Simulation summary

compound  case  theory  remark  result
P segregated at the Σ5 (210)[001] symmetric tilt grain boundary in fcc Cu  1 solute atom per 0.86 nm²  RPBE  only its sign in r2SCAN was checked against measurements  Rice-Wang change in cleavage work per impurity atom (negative when embrittling), impurity at its minimum-energy site on either cleaved surface -0.52 eV
aluminum at the commensurate interface between Cu(111) and the Ta-terminated (0001) surface of trigonal Ta2N  one solute atom per 0.72 nm², with Ta2N strained -1.2% and -1.2% to fit a 13:9 surface-cell match at 13.9° rotation  PBEsol  the same calculation in r2SCAN missed its lab check; an idealized interface, with no sites tried inside the Ta2N; the conductor would break within itself first  effect of solute on work of separation, per solute atom, Rice-Wang (positive = cohesion-enhancing, negative = embrittling), Ta2N-side fracture surface carrying the solute 0.59 eV
O at the Cu(111)/C-terminated 3C-SiC(-1-1-1) coincidence interface  one solute atom per 0.72 nm², with SiC strained -1.4% and -1.4% to fit a 13:9 surface-cell match at 13.9° rotation  r²SCAN  this method missed its lab check; an idealized interface, with no sites tried inside the SiC  solute-induced change in the work of separation per solute atom in the Rice-Wang model, solute on the Cu side after fracture (negative = embrittling) -0.84 eV; change in ideal work of separation per area, solute remaining on the Cu surface -0.19 J m⁻²
Cl at the coincidence interface of Cu(111) with Ta-terminated rock-salt TaN(111)  one solute atom per 0.72 nm², matched at 13:9 surface cells, rotated by 13.9°, TaN strained by -2.3% and -2.3%  PBEsol  the same calculation in r2SCAN missed its lab check; an idealized interface, with no sites tried inside the TaN; the partner has distorted; the conductor would break within itself first  solute-induced change in the work of separation per solute atom in the Rice-Wang model, solute on the Cu side after fracture (negative = embrittling) -3.02 eV
Si segregated to the coincidence interface between Mo(110) and Ti(0001)  1 solute per 1.05 nm², 15:14 surface unit cell match, twist angle 0.4°, Ti strain 1.4% and -0.6%  RPBE  the same calculation in r2SCAN missed its lab check; an idealized interface, with no sites tried inside the Ti; the partner has distorted; the host has moments that may be an artifact  solute-induced change in the work of separation per solute atom in the Rice-Wang model, solute on the Mo side after fracture (negative = embrittling) 0.06 eV
C atom in an interstitial site at the Σ11 (113) symmetric tilt grain boundary with tilt axis [1-10] in fluorite NiSi2  1 solute atom per 0.72 nm²  RPBE  not checked against measurements  Rice-Wang change in cleavage work per impurity atom (negative when embrittling), impurity at its minimum-energy site on either cleaved surface -0.07 eV
Co substituting for Al at the Σ3 (111)[1-10] symmetric tilt grain boundary in CsCl-type RhAl  one solute atom per 0.61 nm²  PBEsol  not checked against measurements; the fracture surfaces are metastable  Rice-Wang change in cleavage work per impurity atom (negative when embrittling), impurity at its minimum-energy site on either cleaved surface -0.06 eV
Ti segregated at the Σ5 (310)[001] symmetric tilt grain boundary in fcc Ir  1 solute atom per 0.94 nm²  r²SCAN  only its sign was checked against measurements  Rice-Wang change in cleavage work per impurity atom (negative when embrittling), impurity at its minimum-energy site on either cleaved surface -0.06 eV; segregation-induced change in ideal work of fracture per unit area, solute at its most stable site on either fracture surface -0.01 J m⁻²
Cl at the [001] Σ13 (510) symmetric tilt grain boundary in bcc Mo  1 solute atom per 0.76 nm²  PBEsol  only its sign in r2SCAN was checked against measurements  ΔW_sep per solute atom (Rice-Wang), as-cleaved solute site, negative for embrittlement -3.13 eV
B at the coincidence heterointerface of Rh(111) on Si-terminated 3C-SiC(111)  one solute atom per 0.75 nm², with SiC strained 0.7% and 0.7% to fit a 4:3 surface-cell match at 30° rotation  r²SCAN  this method missed its lab check; an idealized interface, with no sites tried inside the SiC; a lower, rearranged form isn't counted; the conductor would break within itself first  solute-induced change in the work of separation per solute atom in the Rice-Wang model, solute on the Rh side after fracture (negative = embrittling) -0.02 eV; change in ideal work of separation per area, solute remaining on the Rh surface 0.00 J m⁻²
Sb substituting for Si at the Σ11 (113)[1-10] symmetric tilt grain boundary in fluorite CoSi2  one solute atom per 0.94 nm²  r²SCAN  not checked against measurements; the host has moments that may be an artifact; the fracture surfaces are metastable  Rice-Wang change in cleavage work per impurity atom (negative when embrittling), impurity at its minimum-energy site on either cleaved surface -2.13 eV; segregation-induced change in ideal work of fracture per unit area, solute at its most stable site on either fracture surface -0.36 J m⁻²; surface segregation energy from a substitutional site in bulk CoSi2, solute at its most stable site on either fracture surface (negative if bound) -2.75 eV
Cl impurity at the Σ7 (21-30)[0001] symmetric tilt grain boundary in hexagonal close-packed Ru  1 solute atom per 0.61 nm²  PBEsol  only its sign in r2SCAN was checked against measurements; the host has moments that may be an artifact  ΔW_sep per solute atom (Rice-Wang), as-cleaved solute site, negative for embrittlement -4.18 eV